First-principles data

When lonsdaleite Ge (+3% shear strain between [0001] and [11-20]) is calculated with Tersoff (force field), the lowest optical-branch frequency at the BZ center (negative for an imaginary mode) is 109.3 cm⁻¹.

When AgMgBO3 in P-1 is calculated with SevenNet-0 (machine-learned potential), the lowest optical-branch frequency at the BZ center (negative for an imaginary mode) is 59.84 cm⁻¹.

When HgZnSe2 in Cm (at 4 GPa) is calculated with Stillinger-Weber (force field), the lowest optical-branch frequency at the BZ center (negative for an imaginary mode) is 50.95 cm⁻¹.

We ran r2SCAN on TaCo3 in I4/mmm and found that its lowest optical-branch frequency at the BZ center (negative for an imaginary mode) is 176.1 cm⁻¹.

We ran vdW-DF3-opt2 on Ir2ZnAl in P4/mmm and found that its lowest optical-branch frequency at the BZ center (negative for an imaginary mode) is 105.7 cm⁻¹.

We ran PBEsol on FeAl in Imma (at 6 GPa) and found that its lowest optical-branch frequency at the BZ center (negative for an imaginary mode) is 132.7 cm⁻¹.

When Mg2RuGa3 in R-3m (-3% biaxial strain in the (0001) plane) is calculated with SevenNet-l3i5 (machine-learned potential), the lowest optical-branch frequency at the BZ center (negative for an imaginary mode) is 40.58 cm⁻¹.

When GaAl3As3Sb in Pmm2 is calculated with GFN1-xTB (tight binding), the lowest optical-branch frequency at the BZ center (negative for an imaginary mode) is -38.52 cm⁻¹.